Simulation summary

gaseous WCp(CO)2, name: dicarbonyl(cyclopentadienyl)tungsten | PBE0-D3(BJ)//ωB97X-D3(BJ) (remark: not checked against measurements; a ground state's spin is unsure) | vertical ionization potential: 7.25 eV | AIE: 6.92 eV | vertical electron affinity (VEA): 1.45 eV | adiabatic electron affinity: 1.65 eV | VDE of the anion: 1.81 eV
gaseous TiPhCl3, name: trichloro(phenyl)titanium | r2SCAN-D4//ωB97X-D3(BJ) (remark: not checked against measurements) | vertical ionization potential: 9.31 eV | AIE: 8.86 eV | vertical electron affinity (VEA): 1.73 eV | adiabatic electron affinity: 2.13 eV | VDE of the anion: 2.42 eV